Calculated properties

crystal & space group & case & method & remark & result & measured \\
\hline
Ti$_{4}$AlC$_{2}$Se & P-6m2 & - & PET-OMAD-S (machine-learned potential) & - & energy of formation -0.95 eV/atom & - \\
CdMn2O4 & Imma & - & r2SCAN+rVV10 & - & volume 11.6 Å³/atom & - \\
AuAl3In2Se8 & P-4 & on the lattice of AgAl3In2Se8 & HSE06 & - & calculated smallest direct gap 1.676 eV; median energy of the optical transitions 6.200 eV & - \\
LiAgIn$_{2}$Se$_{4}$ & Aem2 & - & HSE06 & - & calculated band gap 0.68 eV & - \\
MgPt2 & Fd-3m & on the lattice of MgNi2 & GGA-PBEsol & - & density of states within about 0.2 eV of the Fermi level 0.591 states/eV per atom & - \\
high-temperature hexagonal barium aluminum oxide & - & [0001] axis strained uniaxially by -1.2% & HSE06+BSE & - & refractive index at 589 nm with excitons 1.793 & unstrained BaAl2O4 (P63): refractive index 1.683 (at 589 nm) \\
PtCo$_{3}$ & Pm-3m & -2.4% (110) biaxial strain & r²SCAN & - & density of states within about 0.2 eV of the Fermi level 0.818 states/eV per atom; mean Fermi velocity 3.680 10⁵ m/s; spin polarisation near the Fermi level -68.42 %; largest spin moment on one atom 2.028 μB & - \\
PbHg$_{3}$S$_{4}$ & P-43m & - & BLYP & doubtful & static permittivity 21.5 & - \\